Calculated properties

At the HSE06 level, Hf-site Mo in free-standing 1T-HfSe$_2$ single layer shows a preferred charge state when the Fermi level lies at the middle of the band gap of -1 e, a most positive stable charge state of 0.00 e and a stable charge state, min. of -1 e.

At the optB88-vdW//rev-vdW-DF2 level, the reaction 6 RhSi(s) + Si2H6(g) → 2 Rh3Si4(s) + 3 H2(g) (remark: not checked against measurements) shows a reaction energy (electronic) of -0.43 eV, a free energy of reaction, ΔG$_r$, at 200 °C and a partial pressure of 1 bar for each gas of -1.41 eV, a free energy of reaction, ΔG$_r$, at 300 °C and a partial pressure of 1 bar for each gas of -1.59 eV and a free energy of reaction, ΔG$_r$, at 400 °C and a partial pressure of 1 bar for each gas of -1.78 eV.

According to optB88-vdW//rev-vdW-DF2, the reaction CH2OH* → CH2* + OH* on Si-terminated Mo5Si3(110) (remark: not checked against measurements) has a reaction energy with each species adsorbed separately of -1.29 eV.

According to r2SCAN+rVV10, one Mo atom on suspended graphene with a hexa-vacancy comprising one hexagonal ring (as adsorbed) has a Q$_B$(Mo) of 1.26 e and a r$_{min}$(Mo–C) of 2.19 Å.

At the harmonic transition-state theory on r2SCAN+rVV10//rev-vdW-DF2 level, the reaction Mo(NH2)(OH)* → Mo(NH2)* + OH* on Mo/N-terminated β-Mo2N(001) (remark: the same calculation in rev-vdW-DF2 missed its lab check on barriers; the program warned about an electronic state) shows a log10 k$_{fwd}$ (s⁻¹) at 200 °C of -1.7, a log10 k$_{fwd}$ (s⁻¹) at 300 °C of 0.9, a log10 k$_{fwd}$ (s⁻¹) at 400 °C of 2.7 and a log10 of the reverse rate coefficient in s⁻¹ per surface site at 300 °C, for unit coverages of the reacting species of 9.8.

According to HSE06, Zr$_2$CuGe$_4$ (space group Cmcm) (relaxed using the r2SCAN functional, c the shortest axis and b the longest) has a mean Fermi velocity v$_F$ of 6.92 ×10⁵ m/s.

At the HSE06 on r2SCAN+rVV10 geometries level, Sr-doped m-ZrO$_2$ (P21/c, 6.25% cation substitution, charge-compensating vacancies at 3.12% of O sites, dopants sequentially filling neighboring cation planes normal to the polar-phase b axis) (σ = 0, Zr$_{30}$Sr$_2$O$_{62}$ supercell) (remark: not checked against measurements) shows a ΔE relative to the polar Pca2_1 phase of -32.0 meV per formula unit.

At the a collision-limit estimate on ωB97M-V//PBE0-D3(BJ) level, the gas-phase reaction Pd(MeCp)(allyl) → Pd(allyl) + MeCp (remark: not checked against measurements; unsure, as CCSD(T) disagrees) shows an upper limit of log10 k∞ (k∞ in s⁻¹) at 200 °C of -11.6, an upper limit of log10 k∞ (k∞ in s⁻¹) at 300 °C of -6.0 and an upper limit of log10 k∞ (k∞ in s⁻¹) at 400 °C of -2.0.

At the r2SCAN+rVV10 level, the etch step (*Si)2(*SiCl)SiCl → the surface without it + SiCl2(g) (SiCl2 leaving, with its neighbour's Cl) on Si(100)-(2×1), with one Cl on each dimer atom (1.18 nm² cell) (remark: this method missed its lab check on barriers; for the first to leave a perfect terrace; other bonds change too) shows an overall barrier including desorption (largest rise from any state to a later one) of 5.61 eV.

At the optB88-vdW//rev-vdW-DF2 level, the reaction CH* → C* + H* on Si-terminated IrSi(011) (axes b < a < c) (remark: the same calculation in rev-vdW-DF2 missed its lab check; the surface itself rearranges) shows an E$_a$ from the adsorbed reactant of 1.49 eV.

According to PBE0-D3(BJ)//ωB97X-D3(BJ), gaseous MoSF2 (name: difluorosulfidomolybdenum) (remark: the singlet is spin-contaminated, so the true gap may differ much) has an E(singlet) − E(triplet) of 0.26 eV.

At the PBE0-D3(BJ)//ωB97X-D3(BJ) level, the gas-phase dissociation Si(OH)(OtBu) → Si(OH) + OtBu (remark: not checked against measurements) shows a D_0 of 4.63 eV.

According to PBEsol (partly with r2SCAN force constants) + T-matrix and Boltzmann transport, platinum on the gallium site in GaN (neutral defect with 3 unpaired electrons, concentration 1 × 10²⁰ cm⁻³) (remark: the same calculation in r2SCAN missed its lab check; leaves out scattering by the defect's spin or reorientation) has a mean defect-induced phonon scattering rate at 1 THz of 0.44 ns⁻¹, a mean defect-induced phonon scattering rate at 1.5 THz of 10 ns⁻¹, a mean defect-induced phonon scattering rate at 2 THz of 310 ns⁻¹, a mean defect-induced phonon scattering rate at 3 THz of 29 ns⁻¹, a mean defect-induced phonon scattering rate at 4 THz of 35 ns⁻¹ and a mean defect-induced phonon scattering rate at 6 THz of 54 ns⁻¹.

According to r2SCAN-D4/SMD//B3LYP-D4, H$_3$PO$_4$-induced Si–O bond scission of the SiF$_3$-OB(OH)$_3$⁻ anion, a cluster model for borosilicate glass, in water (3 extra explicit H2O, [etchant] = 1 M, associative pathway) (remark: this method missed its lab check) has a relative Gibbs energy of intermediate 3 (adduct, 25 °C, separated reactants = 0) of -17.6 kJ/mol, a ΔG(INT4) vs. separated reactants (adduct, 25 °C) of 4.1 kJ/mol, a Gibbs energy at 25 °C of the fifth transition state, in which the silicon–oxygen bond breaks, measured from the separate reactants of 7.1 kJ/mol and a Gibbs energy ΔG of the post-reactive complex relative to the reactants at infinite separation (25 °C) of -13.0 kJ/mol.

At the r2SCAN+rVV10 level, one Ca atom on a suspended graphene membrane with a four-atom pore made by removing one C and the three atoms bonded to it (remark: not checked against measurements; leaving the opening costs more) shows a through-sheet diffusion barrier from where the atom lands of 0.73 eV.

According to r²SCAN, the H-doped Σ11(113)[1-10] symmetric tilt grain boundary in bcc Mo (interstitial solute, areal density 1.01 nm⁻²) has a minimum H-Mo internuclear distance of 2.04 Å, a Bader charge q$_B$ of the H impurity of -0.44 e and a Δδ$_n$ (normal expansion, relative to clean GB) of 0.00 Å.